First-principles data

## tetragonal Ba₂TiMoO₆ (P4/mmm), -1.2% [110] uniaxial strain
DFT (PBEsol) results
mean ε_trans: 0.323 %

## tetragonal LiBSiS₄ (I4̄)
SevenNet-l3i5 (machine-learned potential) results
G_VRH: 24.82 GPa
polycrystalline Young's modulus (Hill): 62.35 GPa
elastic stiffness c11: 70.48 GPa
elastic stiffness c12: 17.19 GPa
elastic stiffness c13: 36.17 GPa
elastic stiffness c33: 66.62 GPa